Computed values

| Crystal | Space group | Functional | E_form [eV/atom] |
|---|---|---|---|
| RbLa2CuSe3S | Cmcm | r2SCAN+rVV10 | -1.9 |
| Mn2Cm3Sb3O14 | R-3m | r2SCAN+U | -2.5 |
| C6H12MnN8O4 | P-1 | r2SCAN+rVV10 | -0.2 |
| Rb3Mg2PaO6 | C2/m | r2SCAN meta-GGA | -2.6 |
| GaI2 | R3c | r2SCAN+rVV10 | -0.5 |
| La4NiAu | P21/m | r2SCAN meta-GGA | -0.4 |
| Zr3Co3Ge3H2 | P-62m | r2SCAN meta-GGA | -0.6 |
| ZnGaSn2 | R3m | r2SCAN meta-GGA | 0.1 |